Simulation summary

rev-vdW-DF2 predicts that TaTiRu2Co2 [Imm2] (-1.5% biaxial strain in the (010) plane) has a cell volume per atom of 13.6 Å^3/atom.